Calculated properties

With r²SCAN + T-matrix, we obtain for La on C's site in 4H-SiC (space group P63mc) (4H polytype, hexagonal (h) C site, charge -1, La relaxed off the site) (remark: not checked against measurements; the defect's scattering is probably a little low; a weak resonance can come from the cell's size) a ν_res for phonon scattering of 3.5 THz.